ωB97M-V/SMD//B3LYP-D4 with no outer waters run on [Mg(C₆H₅O₇)(OH)(H₂O)₂]2- (solvent: water), octahedral, singlet, ligand bound by 1 alcohol OH and 2 carboxyl O, protonated at coordinated alcohol O; ligand, in any protonation state: citrate finished: Mg IAO atomic charge = 1.64 e, summed intrinsic-atomic-orbital charge over the citrate ligand = -2.82 e, average intrinsic atomic orbital (IAO) charge per coordinated water molecule = 0.04 e, partial charge on the hydroxide ligand from intrinsic atomic orbital analysis = -0.90 e, IAO charge on the most positive H = 0.428 e